an N vacancy in a stack of amorphous SiO$_{2}$ sandwiched between TaN(001) electrodes, with an excess of 4.0 O per nm² (in the electrode, 4.4 Å from interface 1, coordinated by 6 Ta, 8.0×10¹³ cm⁻²) was studied in LAK (remark: one site in one model; only its sign was checked against measurements), where its change in the barrier to electrons at the gate electrode (positive when the effective work function goes up) equals -0.16 eV.
Tl-doped SiGe (F-43m, 3.7×10²⁰ cm⁻³, 1.56% of Ge sites substituted) (ordered alloy, neutral dopants in a periodic supercell, undoped r2SCAN lattice parameters, without SOC) was studied in TASK on r2SCAN geometries (remark: not checked against measurements), where its VBM shift upon doping, with host-core alignment equals 0.144 eV, its spectral weight P$_{Km}$(k) of the valence band edge state equals 85 %, its Tl share of the VB edge equals 5.8 %, its host-core-aligned shift of the conduction band minimum (CBM) with doping equals 0.028 eV, its conduction-band-edge spectral weight after doping equals 99 % and its atom-projected weight of Tl at the conduction band edge E$_{C}$ equals 0.6 %.
Palladium in an interstitial position in alpha-Al$_{2}$O$_{3}$ (most stable configuration on the diffusion path) was studied in PBEsol (remark: not checked against measurements), where its relaxation volume in charge state 0 equals 18.4 Å^3.
An O atom (bonded to 2 In and 2 Zn; 3.14 Å from the defect) at an O vacancy holding two H (charge +2; as one H on metal and a hydroxyl; the missing O was bonded to 3 Zn; nearest metals Zn at 1.8 Å, Zn at 2.2 Å, Zn at 2.5 Å, Zn at 3.2 Å and In at 3.7 Å) in a-InGaZnO$_{4}$ cooled at a rate of 270 × 10¹² K/s was studied in LAK on r2SCAN geometries (remark: such values missed their lab check; a learned potential made the glass), where its ¹⁷O C_Q equals -1.89 MHz.
Within scalar-relativistic PBE0, an isolated neutral B–F atom pair (lowest state identified, atoms colliding head-on, vs. initial relative kinetic energy) (remark: not checked against measurements) is found to have a closest-approach distance at 1000 eV of 0.2102 Å and a closest-approach distance at 3000 eV of 0.113 Å.
Within transition-state theory on CCSD(T)//PBE0-D3(BJ) with Lindemann falloff, the gas-phase reaction SiH3OCH(CH3)2 → CH3C(CH3)O + SiH4 (remark: the same calculation in ωB97M-V missed its lab check on main-group rates) is found to have a log10 of the rate coefficient in s⁻¹ at 300 °C with N$_{2}$ as bath gas at 100 Pa of -13.9.
Within RPBE-D3//r2SCAN+rVV10, MeOH adsorbed on Si(110), with one H on each top Si atom (0.80 intact molecules per nm²) (remark: not checked against measurements) is found to have a ΔE$_{ads}$ (negative means binding) of -0.20 eV.
Within ωB97M-V/C-PCM//B3LYP-D4, aqueous-phase Si–H bond scission by H$_{3}$PO$_{4}$ in the native silicon oxide model cluster Si(OSiH$_{3}$)$_{3}$-H (associative attack at 1 molar etchant, with 3 more water molecules included explicitly) (remark: this method missed its lab check) is found to have a ΔG‡ at 25 °C (maximum rise in G from the reactants or any prior minimum) of 115.7 kJ mol⁻¹ and a per-bond log10 TST rate (rate in s⁻¹) for 1 M etchant at T = 25 °C of -7.5.
An added F atom (bonded to 2 In at 2.09 to 2.15 Å with an angle of 109°; 1.5 Å into the amorphous In2O3 from the interface) at an O vacancy with added 2 F (charge 0; 0.8 Å into the amorphous In2O3 from the interface) in a stack of amorphous HfO$_{2}$/amorphous In$_{2}$O$_{3}$ heterostructure was studied in HSE06 ΔSCF (remark: atoms' shifts narrowly missed their lab check; one small model of the interface), where its F 1s binding energy relative to the valence band maximum of amorphous In$_{2}$O$_{3}$, calibrated to one measured peak equals 681.90 eV.
Within r2SCAN, sodium in an interstitial position in bromellite (BeO) is found to have a minimum Na–O interatomic distance in charge state +1 of 1.90 Å.
Within DD-RSH-CAM, titanium in an interstitial position in InAl$_{7}$N$_{8}$ [Cm, #8] (ordered phase of the alloy) is found to have a minimum Ti–N interatomic distance in charge state +4 of 1.83 Å, a minimum Ti–N interatomic distance in charge state +3 of 1.88 Å, a minimum Ti–N interatomic distance in charge state +2 of 2.06 Å and a minimum Ti–N interatomic distance in charge state +1 of 2.20 Å.
Within r2SCAN+rVV10, WCl5 adsorbed on β-Si3N4(0001) with 6.0 NH2 and 6.0 NH per nm² (coverage 0.67 per nm², intact) (remark: not checked against measurements) is found to have a ΔE$_{ads}$ (negative means binding) of -1.59 eV.